trigonal Cu1 Mn1 Na1 Se2 [#156] was studied in HSE, where its E$_{form}$ equals -0.91 eV per atom.
Within HSE, orthorhombic Au1 La2 Li1 O2 S1 Te1 [#25] (1/1 superlattice) (remark: doubtful: it includes the strain energy of another functional's geometry) is found to have an E$_{form}$ of -2.29 eV per atom.
tetragonal Hf1 N2 Ti1 W4 [#99] (1/1 superlattice) was studied in HSE, where its E$_{form}$ equals -0.77 eV per atom.
tetragonal Au6 Ba1 Ca1 Ga2 [#99] (2/2 superlattice) was studied in vdW-DF-cx (remark: doubtful: it includes the strain energy of another functional's geometry), where its E$_{form}$ equals -0.51 eV per atom.
Sc2HfTl [P4/mmm] was studied in GGA-PBEsol, where its E$_{form}$ equals -0.19 eV per atom.
Within HSE, orthorhombic Ag1 As1 Se1 [#62] (remark: doubtful: it includes the strain energy of another functional's geometry) is found to have an E$_{form}$ of -0.13 eV per atom.
Within RPA@r²SCAN, NbVC2 [Pmmn] (2 + 2 superlattice) is found to have an E$_{form}$ of -0.53 eV per atom.
orthorhombic B3 Mo2 [#63] was studied in r²SCAN, where its E$_{form}$ equals -0.39 eV per atom.
LaAuCuGaSn [Pma2] (2 + 2 superlattice) was studied in r²SCAN (remark: doubtful: it includes the strain energy of another functional's geometry), where its E$_{form}$ equals -0.61 eV per atom.
Within DFT-LDA, NbAlCo4 [F-43m] (1 + 1 superlattice) (remark: doubtful: it includes the strain energy of another functional's geometry) is found to have an E$_{form}$ of -0.32 eV per atom.
HfLi2Au2Hg [Cm] was studied in PET-MAD-S 1.6 (machine-learned potential), where its E$_{form}$ equals -0.34 eV per atom.
orthorhombic Ge1 O4 Zr1 [#65] was studied in HSE, where its E$_{form}$ equals -2.58 eV per atom.